{"compound": "pristine RuAl(110)", "system": "surface Ru atom (bonded to 6 Al and 4 Ru, and to 2 Cl of the adsorbate; 0.1 Å above the adsorbate-free surface's top heavy atom) beside reacted PCl3 (split into P (on Al and Ru) and 3 × Cl (on Al and Ru)), coverage 1.00 per nm²", "method": "PBEsol ΔSCF on r2SCAN+rVV10 geometries", "remark": "its lab check passed, but had no case like this; other products may be lower", "Ru 3d5/2 chemical shift referenced to the substrate's own Ru 3d5/2 line [eV]": 0.09}